Simulation summary

1. a-In–Ga–Zn–O with cation ratio In:Ga:Zn = 10:1:1, Zn atom (bonded to 4 O; to 5 O without the defect; 3.32 Å from the defect) at an O vacancy holding one H (charge +1; as H on metal; the missing O was bonded to 3 In and 1 Zn; nearest metals In at 2.2 Å, In at 2.3 Å, Zn at 2.7 Å, In at 2.7 Å and Zn at 3.6 Å): LAK on r²SCAN geometries (remark: such values missed their lab check; a learned potential made the glass; the sign means little, as η is near 1) quadrupole coupling C_Q of ⁶⁷Zn 20.8 MHz
2. amorphous gallium zinc oxide with an atomic Ga:Zn ratio of 5:1, Zn atom (bonded to 4 O; 3.44 Å from the defect) at interstitial H (charge -1; as a hydroxyl; nearest metals Ga at 2.4 Å, Ga at 2.5 Å, Ga at 2.5 Å, Ga at 2.7 Å and Ga at 2.9 Å): HSE06 on r²SCAN geometries (remark: such values missed their lab check; a learned potential made the glass; metals trap two of the electrons; includes a lasting rearrangement of the glass) quadrupole coupling C_Q of ⁶⁷Zn 17.5 MHz
3. amorphous Ga-Zn oxide (Ga:Zn = 2:1), Zn atom (bonded to 4 O; 3.41 Å from the defect) at an O vacancy (charge +2; the missing O was bonded to 2 Ga and 1 Zn; nearest metals Ga at 2.3 Å, Ga at 2.5 Å, Ga at 2.6 Å, Zn at 3.1 Å and Ga at 3.4 Å): r2SCAN (remark: such values missed their lab check; a learned potential made the glass) quadrupole coupling C_Q of ⁶⁷Zn 10.3 MHz, field-gradient asymmetry η 0.89
4. amorphous gallium zinc oxide with an atomic Ga:Zn ratio of 1:2, Zn atom (bonded to 5 O; 4.00 Å from the defect) at interstitial H (charge -1; as H on metal; nearest metals Zn at 1.6 Å, Zn at 1.6 Å, Ga at 3.0 Å, Zn at 3.5 Å and Zn at 3.6 Å): r2SCAN (remark: such values missed their lab check; a learned potential made the glass; usually not the lowest form at this charge; includes a lasting rearrangement of the glass) quadrupole coupling C_Q of ⁶⁷Zn 18.3 MHz, field-gradient asymmetry η 0.64
5. amorphous indium zinc oxide with an atomic In:Zn ratio of 1:5, Zn atom (bonded to 4 O; 3.52 Å from the defect) at an O vacancy holding two H (charge 0; as two H on metals; the missing O was bonded to 4 Zn; nearest metals Zn at 1.9 Å, Zn at 1.9 Å, Zn at 2.3 Å, Zn at 2.4 Å and Zn at 3.1 Å): r2SCAN (remark: such values missed their lab check; a learned potential made the glass; the sign means little, as η is near 1) quadrupole coupling C_Q of ⁶⁷Zn 14.1 MHz, field-gradient asymmetry η 0.94
6. amorphous In-Ga-Zn oxide (In:Ga:Zn = 2:3:1), Zn atom (bonded to 5 O; 3.32 Å from the defect) at an O vacancy holding two H (charge 0; as two H on metals; the missing O was bonded to 1 In, 2 Ga and 1 Zn; nearest metals Ga at 2.0 Å, Ga at 2.2 Å, In at 2.3 Å, Zn at 2.8 Å and Ga at 3.4 Å): LAK on r²SCAN geometries (remark: such values missed their lab check; a learned potential made the glass) quadrupole coupling C_Q of ⁶⁷Zn 21.0 MHz
7. a-In–Ga–Zn–O with cation ratio In:Ga:Zn = 1:3:6, Zn atom (bonded to 5 O; 2.37 Å from the defect) at an O vacancy (charge +2; the missing O was bonded to 3 In and 1 Zn; nearest metals Zn at 2.4 Å, In at 2.4 Å, In at 2.5 Å, In at 2.7 Å and In at 2.9 Å): LAK on r²SCAN geometries (remark: such values missed their lab check; a learned potential made the glass; includes a lasting rearrangement of the glass) quadrupole coupling C_Q of ⁶⁷Zn 37.4 MHz
8. a-In–Ga–Zn–O with cation ratio In:Ga:Zn = 3:1:1, Zn atom (bonded to 4 O at 1.93 to 2.08 Å), melt-quench model no. 7, without defects: LAK on r²SCAN geometries (remark: such values missed their lab check; a learned potential made the glass; the sign means little, as η is near 1) quadrupole coupling C_Q of ⁶⁷Zn 13.7 MHz
9. amorphous In-Zn oxide (In:Zn = 1:2), Zn atom (bonded to 4 O; 2.63 Å from the defect) at an O vacancy holding two H (charge +2; as one H on metal and a hydroxyl; the missing O was bonded to 1 In and 3 Zn; nearest metals Zn at 1.9 Å, Zn at 2.0 Å, In at 2.2 Å, Zn at 2.2 Å and Zn at 2.8 Å): HSE06 on r²SCAN geometries (remark: such values missed their lab check; a learned potential made the glass; the sign means little, as η is near 1) quadrupole coupling C_Q of ⁶⁷Zn -16.2 MHz
10. a-In–Ga–Zn–O with cation ratio In:Ga:Zn = 1:2:1, Zn atom (bonded to 4 O; 3.11 Å from the defect) at interstitial H (charge -1; as a hydroxyl; nearest metals Ga at 2.5 Å, In at 2.7 Å, In at 3.0 Å, Ga at 3.1 Å and Zn at 3.1 Å): LAK on r²SCAN geometries (remark: such values missed their lab check; a learned potential made the glass; it may ionize in a larger cell; metals trap two of the electrons, and in HSE06 such forms are almost never as stable as charge +1) quadrupole coupling C_Q of ⁶⁷Zn -22.3 MHz
11. amorphous indium zinc oxide with an atomic In:Zn ratio of 2:1, Zn atom (bonded to 4 O and 1 H; to 4 O without the defect; 2.06 Å from the defect) at interstitial H (charge -1; as H on metal; nearest metals Zn at 1.9 Å, In at 2.0 Å, Zn at 2.1 Å, Zn at 2.8 Å and In at 3.3 Å): LAK on r²SCAN geometries (remark: such values missed their lab check; a learned potential made the glass; usually not the lowest form at this charge) quadrupole coupling C_Q of ⁶⁷Zn -11.2 MHz
12. a-In–Ga–Zn–O with cation ratio In:Ga:Zn = 2:1:3, Zn atom (bonded to 4 O at 1.89 to 2.04 Å), melt-quench model no. 6, without defects: LAK on r²SCAN geometries (remark: such values missed their lab check; a learned potential made the glass) quadrupole coupling C_Q of ⁶⁷Zn -20.8 MHz
13. amorphous indium zinc oxide with an atomic In:Zn ratio of 1:1, Zn atom (bonded to 5 O; to 4 O without the defect; 3.30 Å from the defect) at interstitial H (charge -1; as a hydroxyl; nearest metals Zn at 2.3 Å, In at 2.5 Å, Zn at 2.5 Å, Zn at 2.7 Å and In at 3.0 Å): LAK on r²SCAN geometries (remark: such values missed their lab check; a learned potential made the glass; it may ionize in a larger cell; metals trap two of the electrons, and in HSE06 such forms are almost never as stable as charge +1; includes a lasting rearrangement of the glass) quadrupole coupling C_Q of ⁶⁷Zn -19.5 MHz
14. amorphous Ga-Zn oxide (Ga:Zn = 1:1), Zn atom (bonded to 5 O; 3.46 Å from the defect) at an O vacancy holding one H (charge -1; as H on metal; the missing O was bonded to 2 Ga and 1 Zn; nearest metals Zn at 1.7 Å, Ga at 1.7 Å, Ga at 2.1 Å, Zn at 3.4 Å and Ga at 3.5 Å): LAK on r²SCAN geometries (remark: such values missed their lab check; a learned potential made the glass; metals trap two of the electrons) quadrupole coupling C_Q of ⁶⁷Zn 19.2 MHz
15. amorphous In-Ga-Zn oxide (In:Ga:Zn = 5:1:6), Zn atom (bonded to 5 O at 1.95 to 2.29 Å), defect-free, quenched sample 7: r²SCAN with semicore states (remark: such values missed their lab check; a learned potential made the glass) quadrupole coupling C_Q of ⁶⁷Zn -27.0 MHz
16. amorphous In-Zn oxide (In:Zn = 1:3), Zn atom (bonded to 4 O; to 5 O without the defect; 2.47 Å from the defect) at an O vacancy (charge +2; the missing O was bonded to 2 In and 2 Zn; nearest metals In at 2.4 Å, In at 2.5 Å, Zn at 2.5 Å, Zn at 2.9 Å and Zn at 2.9 Å): r2SCAN (remark: such values missed their lab check; a learned potential made the glass; the sign means little, as η is near 1) quadrupole coupling C_Q of ⁶⁷Zn 12.1 MHz, field-gradient asymmetry η 0.94
17. InGaZnO$_4$ in the amorphous phase, Zn atom (bonded to 4 O; 2.97 Å from the defect) at an O vacancy with one H 2.2 Å away (charge -1; as H on metal; the missing O was bonded to 1 Ga and 2 Zn; the metals nearest to the vacant site are Zn at 1.6 Å, Ga at 1.7 Å, Zn at 1.7 Å, Zn at 2.7 Å and Zn at 3.3 Å): r2SCAN (remark: such values missed their lab check; a learned potential made the glass; it may ionize in a larger cell; metals trap two of the electrons, and in HSE06 such forms are almost never as stable as charge +1) quadrupole coupling C_Q of ⁶⁷Zn 22.2 MHz, field-gradient asymmetry η 0.80
18. amorphous In-Ga-Zn oxide (In:Ga:Zn = 1:1:2), Zn atom (bonded to 4 O; 2.66 Å from the defect) at interstitial H (charge -1; as a hydroxyl; nearest metals Zn at 2.5 Å, Zn at 2.5 Å, Zn at 2.7 Å, Ga at 2.8 Å and In at 3.1 Å): HSE06 on r²SCAN geometries (remark: such values missed their lab check; a learned potential made the glass; it may ionize in a larger cell; metals trap two of the electrons, and in HSE06 such forms are almost never as stable as charge +1; includes a lasting rearrangement of the glass) quadrupole coupling C_Q of ⁶⁷Zn 9.3 MHz
19. amorphous gallium zinc oxide with an atomic Ga:Zn ratio of 1:5, Zn atom (bonded to 4 O; 2.81 Å from the defect) at interstitial H (charge +1; as a hydroxyl; nearest metals Zn at 2.4 Å, Ga at 2.5 Å, Zn at 2.6 Å, Ga at 2.6 Å and Zn at 2.8 Å): r2SCAN (remark: such values missed their lab check; a learned potential made the glass) quadrupole coupling C_Q of ⁶⁷Zn 21.4 MHz, field-gradient asymmetry η 0.72
20. amorphous In-Ga-Zn oxide (In:Ga:Zn = 1:4:1), Zn atom (bonded to 4 O; 2.70 Å from the defect) at interstitial H (charge -1; as a hydroxyl; nearest metals Ga at 2.5 Å, Zn at 2.7 Å, In at 2.7 Å, Ga at 3.0 Å and In at 3.0 Å): HSE06 on r²SCAN geometries (remark: such values missed their lab check; a learned potential made the glass; it may ionize in a larger cell; metals trap two of the electrons, and in HSE06 such forms are almost never as stable as charge +1; includes a lasting rearrangement of the glass) quadrupole coupling C_Q of ⁶⁷Zn 34.9 MHz
21. amorphous In-Ga-Zn oxide (In:Ga:Zn = 1:3:2), Zn atom (bonded to 4 O; 3.98 Å from the defect) at an O vacancy with one H 2.1 Å away (charge -1; as H on metal; the missing O was bonded to 1 In, 1 Ga and 1 Zn; the metals nearest to the vacant site are Zn at 1.5 Å, Ga at 1.6 Å, In at 2.4 Å, Ga at 3.1 Å and Zn at 3.3 Å): LAK on r²SCAN geometries (remark: such values missed their lab check; a learned potential made the glass; the structure isn't a minimum in HSE06; metals trap two of the electrons, and in HSE06 such forms are almost never as stable as charge +1) quadrupole coupling C_Q of ⁶⁷Zn 13.2 MHz
22. amorphous In-Ga-Zn oxide (In:Ga:Zn = 3:2:1), Zn atom (bonded to 4 O at 1.88 to 2.01 Å), defect-free, quenched sample 3: r²SCAN with semicore states (remark: such values missed their lab check; a learned potential made the glass) quadrupole coupling C_Q of ⁶⁷Zn -23.6 MHz
23. amorphous In-Ga-Zn oxide (In:Ga:Zn = 4:1:1), Zn atom (bonded to 4 O; 3.86 Å from the defect) at interstitial H (charge -1; as H on metal; nearest metals Ga at 1.6 Å, Zn at 1.8 Å, In at 2.5 Å, Zn at 2.7 Å and Ga at 3.1 Å): r2SCAN (remark: such values missed their lab check; a learned potential made the glass; usually not the lowest form at this charge; includes a lasting rearrangement of the glass; the sign means little, as η is near 1) quadrupole coupling C_Q of ⁶⁷Zn 24.8 MHz, field-gradient asymmetry η 0.99